formula  system  functional  remark  +2/0 CTL referenced to the VBM of amorphous Al₂O₃ [eV]
an O vacancy with added H and F near the interface of amorphous Al2O3 on amorphous SiO2  1.2 Å into the amorphous Al2O3 from interface 1  TASK  one site in one model; includes a wider rearrangement of the stack; the same calculation in HSE06 missed its lab check  1.43